| Compound | Symmetry | System | Method | Result | experiment |
|---|---|---|---|---|---|
| orthorhombic Nb2AuB | Cmcm | - | r2SCAN | volume 15 Å³ per atom | - |
| monoclinic BaCO3 | - | - | r2SCAN+rVV10 | density 4.29 g/cm³; energy above competing phases 18 meV/atom; cohesive energy 6.15 eV/atom | BaCO3 (Pnma): density = 4.3 g/cm³ (288 K) |
| full-Heusler Co2TaSi | - | Cu in dilute solid solution | r2SCAN | heat of solution of Cu -2.33 eV; heat of solution of Cu at saturation -2.33 eV; change of volume by one atom of Cu -0.8 Å³; excess of the heat at saturation over that from the element 0.00 eV | - |
| Ca4Bi9CdSbO30 | P312 | - | r2SCAN+rVV10 | bulk modulus 100 GPa | - |
| orthorhombic YWN3 | Pnma | - | HSE06 | computed least direct gap 3.20 eV; computed band gap with spin-orbit coupling 3.09 eV | - |
| BiRh2Te3 | Pc | - | r2SCAN | density 9.07 g/cm³; energy above competing phases 20 meV/atom; cohesive energy 3.75 eV/atom; states at Fermi level 0.45 per eV per atom | - |
| orthorhombic GeSe2 | I2_12_12_1 | - | r2SCAN+rVV10 | volume 26 Å³ per atom | - |
| chalcopyrite AuInTe2 | - | compare: mixture | RPBE | volume in RPBE 35.83 Å³ per atom; formation energy in RPBE -0.268 eV per atom | - |